gaseous [AlMe2(OiPr)]2, name: isopropoxodimethylaluminium dimer
functional: binary-encounter-Bethe (BEB) theory on G0W0 levels//ωB97X-D3(BJ)
remark: not checked against measurements
total EI cross section (10 eV): 0.165 Å²
total EI cross section (12 eV): 1.12 Å²
total EI cross section (15 eV): 5.02 Å²
total EI cross section (20 eV): 14.1 Å²
total EI cross section (30 eV): 27.2 Å²
total EI cross section (50 eV): 37.6 Å²

two-atom system of uncharged Lu and Pb in free space, lowest state found, positive when the dipole vector (− to +) points toward Pb
functional: scalar-relativistic r2SCAN
dipole moment μ at an interatomic distance of 0.45 Å: -2.54 D
dipole moment μ at an interatomic distance of 0.5 Å: -2.33 D
dipole moment μ at an interatomic distance of 0.6 Å: -3.68 D
dipole moment μ at an interatomic distance of 0.7 Å: -6.71 D
dipole moment μ at an interatomic distance of 0.8 Å: -5.95 D
dipole moment μ at an interatomic distance of 0.9 Å: -5.94 D

N_O near the a-HfO₂/a-In₃GaZn₂O₈ interface, d = 0.5 Å from interface 1 into a-HfO₂, first shell 2 Hf / 1 In / 1 Zn
functional: TASK
remark: one site in one model; a metastable level in HSE06; includes a wider rearrangement of the stack; the same calculation in HSE06 missed its lab check
+1/0 CTL referenced to the VBM of amorphous In₃GaZn₂O₈: 0.39 eV

α-cristobalite SiO₂(101) surface with 4.9 OCH₃ groups per nm², etch step (*O)3Si(OCH3) + HF(g) → (*O)2SiF(OCH3) + *OH (HF breaking the Si-O back bond), periodic slab with a lateral area of 1.63 nm²
functional: HSE06-D3(BJ)//r2SCAN+rVV10
remark: the product has a lower form
calculated bandgap of the thin slab with surface states in the adsorbed-product configuration: 6.84 eV

In-Ga-Zn oxide (amorphous, 4:1:1 metal atomic ratio), O atom (bonded to 1 In and 3 Zn; 2.69 Å from the defect) at an O vacancy (charge +2; the missing O was bonded to 3 In and 2 Zn; nearest metals In at 2.3 Å, Zn at 2.5 Å, In at 2.5 Å, Zn at 2.5 Å and In at 2.6 Å)
functional: DFT-r2SCAN
remark: such values missed their lab check; a learned potential made the glass; includes a lasting rearrangement of the glass
¹⁷O quadrupolar coupling constant C_Q: 2.87 MHz
quadrupole asymmetry parameter η: 0.21

substrate-free film of 7 cation layers cut parallel to (0001) from a wurtzite-type GaN crystal (P63mc), 2×2 lateral cell, 3 adsorbed OH⁻ on the positive polar face and 3 H⁺ on the negative one, 1 Sc on Ga sites per 35 Å² in the central layers of the film
functional: PBEsol on r2SCAN+rVV10 geometries
remark: not checked against measurements; sensitive to the arrangement of H; its sign can depend on which middle layer the dopants took
E_vac offset change vs. undoped film (P+ face minus P− face): -0.02 eV

amorphous SiBCN with 8% H (modelled as Si28B24N54C8H10), reaction B-C + CH3OH → B-OCH3 + H-C of one molecule with one B-C bond, at one 1.6 Å bond picked as typical, with the attacked B bonded to 2 N and 1 C, and the leaving C to 2 B and 2 Si at angles of 92°, 118° and 121° to the bond
functional: rev-vdW-DF2 on r2SCAN+rVV10 geometries
remark: barely checked against measurements; the glass is a bond-switching model; other bonds change too; this glass's gap and easiest reactions may be those of defects; probably about 0.2 eV too low, to judge by coupled cluster on molecules; includes the molecule's move from another atom, where it may react more easily
transition-state energy above the molecule's lowest state beside the bond: 3.36 eV

wurtzite GaN, Sn_Ga-Hᵢ complex, charge +1, spin 1/2, about Cs symmetry, nucleus: N with 3 Ga at 1.95 to 1.96 Å and 1 Sn at 2.07 Å, 2.07 Å from the atom with the most spin, mean of 2 alike
functional: DD-PBE0 on HSE06 geometries
remark: this charge is never the stable one
isotropic part of the nitrogen-14 hyperfine tensor: 27.2 MHz
nitrogen-14 anisotropic hyperfine parameter (A∥ − a)/2: 5.10 MHz
e²Qq/h (¹⁴N): 0.61 MHz
Voronoi atomic spin population ρ: 0.099 electrons

3C-SiC (space group #216), point defect Fe_Si, 3C polytype, charge +1, spin 1/2, about D2d symmetry, nucleus: Fe with 4 C at 1.89 to 1.90 Å, part of the defect and with the most spin
functional: DFT-HSE06
remark: the ground state is unsure; may be spin-contaminated
Voronoi atomic spin population ρ: 1.736 electrons
integrated s spin density inside the atomic PAW sphere: 0.016 electrons
site-projected net spin of p character (PAW sphere): -0.042 electrons
integrated d spin density inside the atomic PAW sphere: 1.705 electrons

unsupported monoclinic θ-Al₂O₃(010) film (C2/m, 10 cation layers), indexed in a 11.8 × 2.9 × 5.6 Å basis, double-sided HF adsorption, 3 per side per 64 Å² cell
functional: r2SCAN+rVV10
remark: not checked against measurements
expansion (+) or contraction (−) of the 1–2 cation layer spacing relative to bulk (numbering starts at the outermost layer, both faces averaged): -6.6 %
expansion (+) or contraction (−) of the 2–3 cation layer spacing relative to bulk (numbering starts at the outermost layer, both faces averaged): 3.3 %
expansion (+) or contraction (−) of the 3–4 cation layer spacing relative to bulk (numbering starts at the outermost layer, both faces averaged): -1.2 %
expansion (+) or contraction (−) of the 4–5 cation layer spacing relative to bulk (numbering starts at the outermost layer, both faces averaged): 0.7 %
expansion (+) or contraction (−) of the 5–6 cation layer spacing relative to bulk (numbering starts at the outermost layer, both faces averaged): -0.5 %

Nb3Al (space group Pm-3n), free-standing 1.24 nm thick (100) film, 9 atomic layers, both faces Al/Nb-terminated, 300 K, current along the less conductive in-plane <100> axis
functional: RPBE on rescaled r2SCAN geometries
remark: not checked against measurements; functionals differ widely on its moments
ballistic-limit G/W (chemical potential shift Δμ = -0.2 eV): 8.47 G₀/nm
ballistic-limit G/W (chemical potential shift Δμ = -0.1 eV): 9.05 G₀/nm
ballistic-limit G/W (chemical potential shift Δμ = +0.1 eV): 7.76 G₀/nm
ballistic-limit G/W (chemical potential shift Δμ = +0.2 eV): 8.49 G₀/nm

ZrN (space group #225), interstitial sulfur diffusion, S replacing N at rest, the N atom kicked out, gas reference S₂ at 1 bar, dilute, no compounds formed
functional: RPBE + harmonic transition-state theory on rescaled r2SCAN geometries and vibrations
remark: not checked against measurements; the lowest interstitial has a host atom off its site, which may take a high barrier to reach; in the undisturbed crystal it would dissolve less, bind to vacancies much more strongly and perhaps move faster; the small cell strains the interstitial, raising its energy; the small cell strains the saddle, raising its energy; a lower path may have been missed
log10 P (permeability in atoms/m/s, T = 100 °C): -87.0
log10 P (permeability in atoms/m/s, T = 400 °C): -40.5
log10 P (permeability in atoms/m/s, T = 800 °C): -18.9